At the r2SCAN+rVV10 level, SrPb2As2 (space group R-3m) shows a L* (CIELAB colour) of 72, a CIELAB a* of 0.00, a CIE b* of -4 and a C* of 4.

At the r2SCAN+rVV10 level, KGe₃As₃ (space group Pnma) shows an elastic tensor component C44 of 14.9 GPa, an elastic tensor component C55 of 6.9 GPa and an elastic tensor component C66 of 37.2 GPa.

According to r2SCAN meta-GGA, La₂RhAgZn (space group P2₁/m) has a spectral reflectance R(λ) at 450 nm of 50 %, a spectral reflectance R(λ) at 550 nm of 51 %, a spectral reflectance R(λ) at 633 nm of 54 % and a spectral reflectance R(λ) at 650 nm of 55 %.

At the r2SCAN meta-GGA level, Sc₆Pt₅Ga (space group P2/m) shows an average volume of scandium atoms by Bader partitioning of 10.4 Å³, an average volume of platinum atoms by Bader partitioning of 26.6 Å³ and an average volume of gallium atoms by Bader partitioning of 20.2 Å³.

According to HSE06 hybrid DFT, BaSn₃O₄ (space group P6̄2c) has a calculated electronic band gap of 2.57 eV.

According to r2SCAN meta-GGA, NaPbPdF₆ (space group P4₂nm) has a F 2p orbital occupancy per atom of 5.6 and a centroid of the occupied F 2p PDOS (E_VBM = 0) of -3.87 eV.

According to r2SCAN meta-GGA, LaFe₂B₂ (space group I4/mmm) has an average imaginary part of the interband relative permittivity (800–2500 nm) of 30.

According to r2SCAN meta-GGA, CsSbTeO6 (space group P312) has a r2SCAN band gap without spin-orbit coupling of 3.46 eV.